rVV10 gives PoSe₂ (C2/m) a shear modulus (Hill average) of 18.84 GPa, a Young's modulus (Hill average) of 47.91 GPa and a Poisson's ratio (Hill average) of 0.271.
TM predicts that Ru₇Ir (Fm3̄m) (shear strain of +0.75% between the [110] and [001] directions) has a density of states within about 0.2 eV of the Fermi level of 1.002 states/eV per atom.
MACE-MPA-0 (machine-learned potential) predicts that InZn₄Cu₅ (P4/mmm) (ε_[110] = +0.8%, uniaxial) has an energy relative to the unstrained cell of 0.271 meV/atom and a uniaxial stress, positive in tension of 0.783 GPa.
MACE-MPA-0 (machine-learned potential) gives Hf₂TiWAlN₅ (Imm2) a bulk modulus of 256 GPa.
DFT-PBEsol predicts that MgNi₈ (I4/mmm) (fixed Ni₈Al cell) has an elastic constant C13 of 176.2 GPa, an elastic constant C33 of 300.9 GPa, an elastic constant C44 of 143.8 GPa, a largest spin moment on one atom of 0.502 μB, a Poisson's ratio (Hill average) of 0.299 and a longitudinal speed of sound in a polycrystal of 6.389 km/s.
DFT-PBEsol gives Sc5PdSi4 (P4/mmm) (remark: doubtful: the cell's symmetry or starting geometry may have kept it from a lower structure) a lowest optical phonon at the zone centre (negative if imaginary) of 43.17 cm⁻¹.
DFT (r2SCAN) gives NbV₅Ta (P1̄) (at a pressure of 5 GPa) a lattice constant a of 5.320 Å, a lattice constant b of 6.796 Å, a lattice constant c of 6.853 Å, a density of 8.746 g/cm³, a mean distance to the nearest neighbour of 2.534 Å and a shortest distance from V to its first shell of neighbours of 2.479 Å.
HSE06+D3 predicts that C8H20Cu2I2N4S4 (P-1) (-0.75% biaxial strain in the (010) plane) has a calculated band gap of 3.3 eV.